DFT results

hybrid DFT (HSE06) predicts that Li$_{8}$YMg$_{48}$Sc$_{7}$O$_{64}$ (space group No. 139) has a calculated E$_{g}$ of 6.13 eV.

DD-r2SCANH with spin-orbit coupling predicts that Y$_{2}$TeS$_{2}$ (space group No. 71) has a calculated E$_{g}$ of 2.91 eV.

DFT (r2SCAN) gives CuZr$_{4}$S$_{8}$ (space group No. 156) a calculated E$_{g}$ of 0.00 eV.

DFT (r2SCAN) gives Ti$_{4}$N (space group No. 65) a calculated E$_{g}$ of 0.00 eV.